We ran LAK on r2SCAN geometries on an O atom (bonded to 1 In and 3 Zn; to 1 In and 2 Zn without the defect; 3.32 Å from the defect) at an O vacancy (charge 0; the missing O was bonded to 2 In and 1 Ga; nearest metals In at 1.0 Å, In at 2.2 Å, Ga at 2.9 Å, Ga at 3.4 Å and Zn at 3.7 Å) in amorphous InGaZnO4 quenched at 270 K/ps (remark: such values missed their lab check; a learned potential made the glass; the structure isn't a minimum in HSE06) and found that its quadrupole coupling C_Q of ¹⁷O is 1.29 MHz.